{"formula": "freestanding anatase-phase (I41/amd) TiO2 nanosheet with (001) faces and 2 cation layers", "case": "clean surface", "xc": "PBEsol on r2SCAN+rVV10 geometries", "remark": "not checked against measurements; these methods wrongly put other TiO2 phases below rutile", "energy relative to the bulk rutile (P42/mnm) phase [meV per cation]": 885.9, "energy of the crystal that it was cut from relative to the bulk rutile (P42/mnm) phase [meV per cation]": -63.4}